| Compound | Symmetry | System | Method | Result |
|---|---|---|---|---|
| Mn$_2$CoFe$_3$ | C2/m, #12 | +1.6% (001) biaxial strain, out-of-plane dimension fixed | HSEsol | net magnetic moment 2.93 μB per atom |
| L1₁-ordered CuPt | - | under biaxial strain of -1.6% in the (10-10) plane | EAM (force field) | volume 12.6 Å³ per atom |
| C$_6$H$_{14}$O$_5$ | C2, #5 | under an applied pressure of 3 GPa | LDA | mean electron effective mass 3.22 electron masses |
| TiPt3Ag2 | Cmmm | - | PBEsol | formation energy -0.42 eV per atom |